{"compound": "Y5Pt4", "space_group": "C2/m", "method": "r2SCAN", "mean distance from Y to its 4 nearest neighbours [Å]": 2.932}